Computed values

DFT-r2SCAN gives Ti6TaNb (P21/m) (2 + 2 superlattice) a formation energy of 0.06 eV per atom.
DFT (LDA) predicts that Ti3In (Pmmn) (remark: doubtful: it includes the strain energy of another functional's geometry) has a formation energy of -0.16 eV per atom.
DFT-r2SCAN gives FeCo2Pt2Pd3 (I4mm) (1 + 1 superlattice) (remark: doubtful: it includes the strain energy of another functional's geometry) a formation energy of -0.09 eV per atom.
PET-OMat-S (machine-learned potential) gives NbNiGe (Pnma) a formation energy of -0.50 eV per atom.